Simulation summary

* ScCo3Si7 (space group R-3c, #167): r²SCAN 400–700 nm absorption cross section per volume of a sphere in water in the small-particle limit 7.8 μm²/μm³, 700–1350 nm absorption cross section per volume of a sphere in water in the small-particle limit 2.7 μm²/μm³